compound & system & functional & minimum principal value of the onsite force-constant tensor Φ_ii of the antimony atom [eV/Å²] & Sb self-force constant in the principal direction of intermediate stiffness [eV/Å²] & on-site force constant of Sb along the stiffest direction [eV/Å²] \\
\hline
monoclinic gallium(III) oxide & substitutional Sb impurity at the Ga site (Sb_Ga), Ga_oct site, defect charge +2 & r2SCAN & 32.5 & 39.5 & 43.1 \\